| Crystal | Case | Theory | Remark | Result |
|---|---|---|---|---|
| Σ5 (430)/(100)[001] asymmetric tilt grain boundary in CsCl-type RhAl | - | LAK + Landauer transport | the same calculation in r2SCAN missed its lab check on pure metals' clean boundaries | RA product 4.52 fΩ m²; mean reflection coefficient for electrons arriving from the (430) grain 63.9 %; mean reflection coefficient for electrons arriving from the (100) grain 68.0 %; area-normalised Landauer conductance, G/A 0.1459 ×10¹⁵ S/m² |
| the bcc Ta(110) / C54 TiSi2(001) junction | listed from the bottom up, matched at 10:4 surface cells, strained by up to 0.9%, each crystal's close-packed rows turned from the last one's by 4°, with a the shortest axis and c the longest | PBEsol + Landauer transport | the same calculation in r2SCAN missed its lab check on sharp joins of pure metals; an idealized interface | RA product 1.56 fΩ m²; ⟨R⟩ for electrons impinging from the bottom Ta lead 79.5 %; mean backscattering probability for electrons from the upper TiSi2 32.8 %; area-normalised Landauer conductance, G/A 0.3605 ×10¹⁵ S/m² |
| the asymmetric 24.7° tilt grain boundary about [110], (-6 6 5)/(-7 7 1) in CsCl-type NiAl | - | PBEsol + Landauer transport | the same calculation in r2SCAN missed its lab check on pure metals' clean boundaries; a lower structure may exist; a form of nearly equal energy has another resistance | RA product 0.744 fΩ m²; mean reflection coefficient for electrons arriving from the (-6 6 5) grain 45.0 %; mean reflection coefficient for electrons arriving from the (-7 7 1) grain 43.0 %; area-normalised Landauer conductance, G/A 0.5915 ×10¹⁵ S/m² |
| W-terminated WC-type WC(0001) / bcc Mo(110) junction | listed from the bottom up, matched at 14:15 surface cells, strained by up to 1.1%, close-packed rows parallel | r²SCAN + Landauer transport | this method missed its lab check on sharp joins of pure metals; an idealized interface | RA product 5.79 fΩ m²; average reflected fraction of electrons incident from the lower WC crystal 45.2 %; mean reflection coefficient for electrons arriving from the top Mo layer 90.0 %; area-normalised Landauer conductance, G/A 0.1168 ×10¹⁵ S/m² |
| Ta-terminated rock-salt TaN(111) / C54 TiSi2(001) junction | listed from the bottom up, matched at 7:3 surface cells, strained by up to 0.3%, each crystal's close-packed rows turned from the last one's by 18°, with a the shortest axis and c the longest | PBEsol + spin-orbit coupling + Landauer transport | the same calculation in r2SCAN missed its lab check on sharp joins of pure metals; an idealized interface | RA product 2.36 fΩ m²; average reflected fraction of electrons incident from the lower TaN crystal 82.5 %; mean backscattering probability for electrons from the upper TiSi2 48.5 %; area-normalised Landauer conductance, G/A 0.2778 ×10¹⁵ S/m² |
| the asymmetric 80° grain boundary (5 1 2)/(1 -1 -10) in Os2Al3-type Ru2Al3 | - | r²SCAN + Landauer transport | this method missed its lab check on pure metals' clean boundaries; a form of nearly equal energy has another resistance | RA product 3.44 fΩ m²; mean reflection coefficient for electrons arriving from the (5 1 2) grain 64.5 %; mean reflection coefficient for electrons arriving from the (1 -1 -10) grain 55.3 %; area-normalised Landauer conductance, G/A 0.1743 ×10¹⁵ S/m² |
| Σ37 (743)[-111] symmetric tilt grain boundary in bcc Ta | - | PBEsol + Landauer transport | the same calculation in r2SCAN missed its lab check; may include another fault beside the boundary; may depend on the cell's size; the boundary changed form in its last relaxation | RA product 0.546 fΩ m²; mean electron reflection probability 49.2 %; area-normalised Landauer conductance, G/A 0.9012 ×10¹⁵ S/m² |
| (021) twin GB in NiSi (MnP prototype) | - | r²SCAN + Landauer transport | this method missed its lab check on pure metals' clean boundaries | RA product 2.51 fΩ m²; mean electron reflection probability 58.8 %; area-normalised Landauer conductance, G/A 0.2342 ×10¹⁵ S/m² |
| the bcc Mo(110) / fcc Al(111) junction | listed from the bottom up, strained by up to 1.7%, each crystal's close-packed rows turned from the last one's by 12° | LAK + Landauer transport | the same calculation in r2SCAN missed its lab check; an idealized interface | RA product 1.37 fΩ m²; ⟨R⟩ for electrons impinging from the bottom Mo lead 58.8 %; mean reflection coefficient for electrons arriving from the top Al layer 66.5 %; area-normalised Landauer conductance, G/A 0.4584 ×10¹⁵ S/m² |
| Σ67 (972)[-111] symmetric tilt grain boundary in fcc Ir | - | LAK + Landauer transport | the same calculation in r2SCAN missed its lab check | RA product 0.509 fΩ m²; mean electron reflection probability 50.3 %; area-normalised Landauer conductance, G/A 0.9866 ×10¹⁵ S/m² |
| fcc-Rh(111)/Cl/fcc-Rh(111) with an interfacial Cl areal density of 12.4 nm⁻² | listed from the bottom up, close-packed rows parallel, the two leads twinned | r²SCAN + Landauer transport | this method missed its lab check on sharp joins of pure metals; an idealized interface; tunneling, so only an order of magnitude; it has moments that may be an artifact | RA product 50.7 fΩ m²; mean electron reflection probability 99.1 %; area-normalised Landauer conductance, G/A 0.01956 ×10¹⁵ S/m² |
| bcc W(110) metal-to-metal contact with an interfacial layer of melt-quenched Ti3SiN4, ca. 10 Å thick | the lowest in energy of 3 small samples, listed from the bottom up, close-packed rows parallel | r²SCAN + Landauer transport | this method missed its lab check on sharp joins of pure metals; a learned potential made the glass | RA product 8.11 fΩ m²; mean electron reflection probability 86.7 %; area-normalised Landauer conductance, G/A 0.1069 ×10¹⁵ S/m² |
| the Σ5 (001) twist grain boundary in rock-salt TaC | - | PBEsol + Landauer transport | the same calculation in r2SCAN missed its lab check on pure metals' clean boundaries | RA product 2.14 fΩ m²; mean electron reflection probability 66.9 %; area-normalised Landauer conductance, G/A 0.3122 ×10¹⁵ S/m² |
| asymmetric 48.9° grain boundary (1 -4 0)/(-10 -2 7) (Σ51) in CsCl-type ScAl | - | PBEsol + Landauer transport | the same calculation in r2SCAN missed its lab check on pure metals' clean boundaries; a lower structure may exist; may depend on the cell's size | RA product 4.07 fΩ m²; mean reflection coefficient for electrons arriving from the (1 -4 0) grain 60.5 %; mean reflection coefficient for electrons arriving from the (-10 -2 7) grain 61.0 %; area-normalised Landauer conductance, G/A 0.1492 ×10¹⁵ S/m² |
| L12 Al3Sc(111) / C54 TiSi2(001) junction | listed from the bottom up, matched at 3:4 surface cells, strained by up to 2.7%, close-packed rows parallel, with a the shortest axis and c the longest | LAK + Landauer transport | the same calculation in r2SCAN missed its lab check on sharp joins of pure metals; an idealized interface | RA product 1.96 fΩ m²; average reflected fraction of electrons incident from the lower Al3Sc crystal 52.8 %; mean backscattering probability for electrons from the upper TiSi2 49.2 %; area-normalised Landauer conductance, G/A 0.2600 ×10¹⁵ S/m² |
| the Σ33 (554)[1-10] symmetric tilt grain boundary in bcc W | - | PBEsol + Landauer transport | the same calculation in r2SCAN missed its lab check | RA product 1.44 fΩ m²; mean electron reflection probability 57.2 %; area-normalised Landauer conductance, G/A 0.3974 ×10¹⁵ S/m² |
| Σ53 (950)[001] symmetric tilt grain boundary in bcc Mo | - | PBEsol + Landauer transport | the same calculation in r2SCAN missed its lab check | RA product 0.785 fΩ m²; mean electron reflection probability 49.4 %; area-normalised Landauer conductance, G/A 0.6292 ×10¹⁵ S/m² |
| Σ59 (553)[1-10] symmetric tilt grain boundary in CsCl-type IrAl | - | r²SCAN + Landauer transport | this method missed its lab check on pure metals' clean boundaries; may not be converged | RA product 9.06 fΩ m²; mean electron reflection probability 73.7 %; area-normalised Landauer conductance, G/A 0.08139 ×10¹⁵ S/m² |
| interface between fcc Rh(111) and MnP-type PtSi(010) | listed from the bottom up, matched at 16:3 surface cells, strained by up to 2.2%, each crystal's close-packed rows turned from the last one's by 8° | LAK + Landauer transport | the same calculation in r2SCAN missed its lab check on sharp joins of pure metals; an idealized interface | RA product 1.78 fΩ m²; ⟨R⟩ for electrons impinging from the bottom Rh lead 86.0 %; mean backscattering probability for electrons from the upper PtSi 25.1 %; area-normalised Landauer conductance, G/A 0.3117 ×10¹⁵ S/m² |
| the C54 TiSi2(001) / 3.4 Cl atoms per nm² / C54 TiSi2(001) junction | listed from the bottom up, close-packed rows parallel, with a the shortest axis and c the longest | LAK + Landauer transport | the same calculation in r2SCAN missed its lab check on sharp joins of pure metals; an idealized interface | RA product 2.02 fΩ m²; mean electron reflection probability 52.3 %; area-normalised Landauer conductance, G/A 0.2589 ×10¹⁵ S/m² |
| (21-32) twin boundary in WC-type WC | - | PBEsol + spin-orbit coupling + Landauer transport | the same calculation in r2SCAN missed its lab check on pure metals' clean boundaries | RA product 7.67 fΩ m²; mean electron reflection probability 68.1 %; area-normalised Landauer conductance, G/A 0.08884 ×10¹⁵ S/m² |
| fcc Cu(111) / ~20 Å melt-quenched TaN / fcc Cu(111) junction | the lowest in energy of 3 small samples, listed from the bottom up, close-packed rows parallel, the two leads aligned | r²SCAN + Landauer transport | this method missed its lab check on sharp joins of pure metals; a learned potential made the glass | RA product 6.98 fΩ m²; mean electron reflection probability 88.6 %; area-normalised Landauer conductance, G/A 0.1269 ×10¹⁵ S/m² |
| planar fault in OsAl (CsCl prototype, starting configuration 1/2[1 -1 1](1 2 1) APB, resulting shift ≈ [0.62 -0.62 0.62]) | - | PBEsol + spin-orbit coupling + Landauer transport | the same calculation in r2SCAN missed its lab check on pure metals' clean boundaries; it slid to another displacement vector as it relaxed | RA product 1.41 fΩ m²; mean electron reflection probability 63.6 %; area-normalised Landauer conductance, G/A 0.4509 ×10¹⁵ S/m² |
| C11b MoSi2(110) / 4 atomic planes of bcc Ta(110) / C11b MoSi2(110) junction | listed from the bottom up, matched at 3:7:3 surface cells, strained by up to 2.1%, each crystal's close-packed rows turned from the last one's by 6° then 6° | LAK + Landauer transport | the same calculation in r2SCAN missed its lab check on sharp joins of pure metals; an idealized interface; sensitive to the cell, as the crystal has few channels | RA product 11.4 fΩ m²; mean electron reflection probability 54.5 %; area-normalised Landauer conductance, G/A 0.04759 ×10¹⁵ S/m² |